{"formula": "NbPt2", "case": "(110) surface slab, ≈10 Å thick, Nb → Hf substitution at the outermost Nb sites", "xc": "DFT-LDA", "calculated VBM–CBM gap [eV]": 0.00}
{"formula": "NiPt4RuSi4", "sg": "Pm", "xc": "vdW-DF3-opt1", "calculated VBM–CBM gap [eV]": 0.00}